{"compound": "1,3-cyclohexadiene adsorbed on Rh(100)", "system": "chd: 1,3-cyclohexadiene", "method": "detailed balance with unit sticking on r2SCAN+rVV10//rev-vdW-DF2", "remark": "the same calculation in rev-vdW-DF2 missed its lab check on binding energies", "log10 of the desorption rate constant in s⁻¹ (200 °C)": -15.1, "log10 of the desorption rate constant in s⁻¹ (300 °C)": -9.3, "log10 of the desorption rate constant in s⁻¹ (400 °C)": -5.3}